Formula  Space group  Case  Method  Remark  Result
alpha-quartz silicon dioxide  No. 154  K at an interstitial site paired with C incorporated on the Si sublattice, charge 0, spin 1/2, about C1 symmetry, nucleus: K with 7 O at 2.35 to 2.80 Å and 1 C at 3.04 Å, part of the defect, 3.04 Å from the atom with the most spin  PBEsol on HSE06 geometries  -  ³⁹K quadrupole coupling χ = eQV_zz/h -5.60 MHz; N↑ − N↓ in the atom's Voronoi cell 0.005 electrons
amorphous oxide with a metal composition of In:Ga:Zn = 2:1:3  -  O atom (bonded to 4 In; 3.85 Å from the defect) at an O vacancy holding one H (charge +1; as H on metal; the missing O was bonded to 3 In and 1 Zn; nearest metals In at 2.0 Å, Zn at 2.3 Å, In at 2.4 Å, In at 2.5 Å and Zn at 2.8 Å)  r2SCAN  such values missed their lab check; a learned potential made the glass  nuclear quadrupole coupling constant C_Q of ¹⁷O -2.48 MHz; EFG asymmetry parameter η 0.35
amorphous oxide with a metal composition of In:Ga:Zn = 1:3:6  -  O atom (neighbours Zn at 1.90 Å (which has 2 O), In at 2.07 Å (5 O), In at 2.13 Å (5 O); 3.03 Å from the defect) at an O vacancy holding one H (charge 0; as H on metal; the missing O was bonded to 1 Ga and 3 Zn; nearest metals Zn at 1.5 Å, Zn at 1.9 Å, Zn at 2.3 Å, Ga at 2.5 Å and In at 3.6 Å)  r2SCAN  not checked against measurements; a learned potential made the glass; it may ionize in a larger cell; this form is never the stable one in HSE06  oxygen-17 isotropic hyperfine coupling (HFC) -51.2 MHz; ¹⁷O hyperfine principal value (smallest in magnitude) -43.2 MHz; ¹⁷O hyperfine tensor eigenvalue of second-largest magnitude -43.4 MHz; largest-magnitude principal value of the ¹⁷O hyperfine tensor -67.1 MHz
amorphous In-Ga-Zn oxide (In:Ga:Zn = 3:1:2)  -  O atom (bonded to 1 In and 3 Zn; 3.10 Å from the defect) at an O vacancy holding two H (charge 0; as two H on metals; the missing O was bonded to 1 In and 2 Zn; nearest metals Zn at 2.0 Å, In at 2.0 Å, Zn at 2.3 Å, In at 3.2 Å and Ga at 3.5 Å)  r2SCAN  such values missed their lab check; a learned potential made the glass  nuclear quadrupole coupling constant C_Q of ¹⁷O 2.37 MHz; EFG asymmetry parameter η 0.79
O-vacancy center near the interface of a nitrided SiO2 gate dielectric on polar-oriented 4H-SiC  -  0.6 Å into the amorphous SiO2 from interface 2, the C face, (000-1), of 4H-SiC against nitrided SiO2, total charge 0, reaction: Si-C + H2O → Si-OH + H-C  r2SCAN  one path at one site in one model; an end point may not be fully relaxed; may include a change elsewhere in the stack; not checked against measurements  transition-state energy relative to the isolated neutral site and gas-phase H2O 1.17 eV; relative energy of the final state (zero: separated neutral site and H2O gas molecule) -0.82 eV
gaseous SiMeF2  -  name: difluoro(methyl)silicon  binary-encounter-Bethe (BEB) theory on G0W0 levels//ωB97X-D3(BJ)  this method missed its lab check  total electron-impact ionization cross section at the peak 7.89 Å²
amorphous HfF4  -  reaction Hf(OCH3)2* + F* + Si(CH3)3(OCH3)(g) → Hf(OCH3)3* + SiF(CH3)3(g) at a top Hf atom (originally bonded to 6 F), 1.39 nm² cell  HSE06-D3(BJ)//r²SCAN+rVV10  not checked against measurements; one site of one small amorphous model  reaction energy ΔE for taking up the ligand -0.27 eV
substitutional F on the O site in amorphous In-Ga-O (In:Ga = 2:1)  -  at an O site originally bonded to In at 2.12 Å, In at 2.15 Å, In at 2.24 Å, In at 2.26 Å  DD-PBE0  a learned potential made the glass; not checked against measurements; one site in one model; one of its charges may have a lower form; it settled at another place or with other bonds; includes a lasting rearrangement of the glass  (+/−) charge transition level below the CBM -0.99 eV